DFT results

crystal  space group  system  functional  ionization energy [eV]
BiAsO₄ (101) surface  No. 88  Bi termination above O, from the bulk band edges  r2SCAN  6.5